DFT results

Within RPA@r2SCAN, the Zr-Pd compound ZrPd$_{2}$ [I4/mmm, #139] is found to have an enthalpy of formation of -0.81 eV atom⁻¹.
Within PET-MAD-S 1.6 (machine-learned potential), the Pt-Li compound Pt$_{3}$Li$_{2}$ [P$\bar{3}$m1, #164] is found to have an enthalpy of formation of -0.50 eV atom⁻¹.
InAlBSb3 [Cm] was studied in PET-MAD-S 1.6 (machine-learned potential), where its enthalpy of formation equals 0.07 eV atom⁻¹.
Within r²SCAN, Ga$_{2}$Al$_{4}$P$_{3}$As$_{3}$ [P3m1, #156] is found to have an enthalpy of formation of -0.60 eV atom⁻¹.
Within optB86b-vdW, Na$_{2}$YAsO$_{4}$ [P2/m, #10] is found to have an enthalpy of formation of -2.18 eV atom⁻¹.
Within PBEsol+SOC, the Ag-In-Sn compound AgInSn [I4mm, #107] (remark: doubtful: it includes the strain energy of another functional's geometry) is found to have an enthalpy of formation of 0.02 eV atom⁻¹.
Within WC, RbGaSbH [P3m1, #156] is found to have an enthalpy of formation of -0.32 eV atom⁻¹.
Within LDA, MgCd$_{2}$ZnTe$_{4}$ (magnesium cadmium zinc telluride) [R3m, #160] is found to have an enthalpy of formation of -0.47 eV atom⁻¹.
Within HSE06, Au3Ni [P63/mmc] is found to have an enthalpy of formation of 0.14 eV atom⁻¹.
Zr$_{3}$Pt$_{4}$Sb$_{4}$ (zirconium platinum antimonide) [I$\bar{4}$2m, #121] was studied in BLYP (remark: doubtful: it includes the strain energy of another functional's geometry), where its enthalpy of formation equals -0.83 eV atom⁻¹.
Within SCAN, In$_{3}$GaN$_{2}$SbP [Cm, #8] (remark: doubtful: it includes the strain energy of another functional's geometry) is found to have an enthalpy of formation of 0.02 eV atom⁻¹.
the Sc-Ru-Ni compound Sc$_{2}$RuNi [P4/mmm, #123] was studied in PBEsol, where its enthalpy of formation equals -0.56 eV atom⁻¹.